Computed values

formula & symmetry & functional & result \\
\hline
monoclinic SrCsPS$_4$ & P2$_1$/m & r2SCAN+rVV10 & effective mass of electrons 0.73 m_e \\
monoclinic ZnPt$_3$Pd$_6$ & P2$_1$/m & r²SCAN & orbital-resolved DOS at E$_F$ for Pd 4d (eV⁻¹ per Pd atom) 1.31; orbital-resolved DOS at E$_F$ for Pt 5d (eV⁻¹ per Pt atom) 1.72; orbital-resolved DOS at E$_F$ for Zn 3d (eV⁻¹ per Zn atom) 0.010 \\
monoclinic Mo$_2$LaO$_7$F & P2/c & r²SCAN & ΔE(VB1–VB2) 0.00 eV \\
Ca3Mg5 & Cmmm & r²SCAN & absorption cross section per unit volume of a small sphere in water from 400 to 700 nm 29 μm²/μm³; absorption cross section per unit volume of a small sphere in water from 700 to 1350 nm 4.6 μm²/μm³ \\